Calculated properties

compound; symmetry; system; theory; remark; result
monoclinic ordered Hf₀.₅Zr₀.₅H₂; C2/m, monoclinic; -; DFT (PBE); -; "length of lattice vector a 5.581 Å; cell parameter along the b axis 3.513 Å; length of lattice vector c 5.601 Å; theoretical density 8.472 g/cc; nearest-neighbor distance averaged over all atoms 2.052 Å; angle between the a and c axes of the conventional cell 102.2 degrees"
In2Ga3P5; R3m; Hg substituting for In (site 2 of 2), 25% Hg; DFT (PBEsol); doubtful: the k-mesh, or the interpolation on it, may be too coarse; "length of lattice vector a 3.984 Å; length of lattice vector c 48.54 Å; mean distance between the dopant and its 4 nearest neighbours 2.524 Å; change in average atomic volume 0.255 %"
cubic ordered Ta₀.₈₇₅Nb₀.₁₂₅; Im-3m, cubic; -; DFT (PBE); -; length of lattice vector a 6.636 Å
L12 LuPd₃; -; substitutional nickel impurity at the palladium site (Ni_Pd), 1 out of 24; DFT (PBEsol); -; "length of lattice vector a 4.008 Å; mean distance between the dopant and its 12 nearest neighbours 2.805 Å; change in average atomic volume -0.682 %"
tetragonal KMn₂As₂; I4/mmm, tetragonal; -; DFT (PBE); -; "length of lattice vector a 3.949 Å; length of lattice vector c 14.14 Å"
AuGaAl; R-3m; -; DFT (PBEsol); -; "length of lattice vector a 4.269 Å; length of lattice vector c 20.92 Å"
triclinic PbSnSe₂; P1, triclinic; substitutional bismuth impurity at the lead site (Bi_Pb) (site 1 of 3), 1 out of 6; DFT (PBEsol); -; "length of lattice vector a 4.234 Å; cell parameter along the b axis 7.363 Å; length of lattice vector c 11.32 Å; mean distance between the dopant and its 6 nearest neighbours 2.987 Å; change in average atomic volume 0.449 %"
trigonal Si₂CGe; P3m1, trigonal; substitutional boron impurity at the carbon site (B_C) (site 3 of 4), 1 out of 12; DFT (PBE); -; "length of lattice vector a 3.470 Å; length of lattice vector c 23.84 Å; mean distance between the dopant and its 4 nearest neighbours 2.077 Å; change in average atomic volume 0.997 %"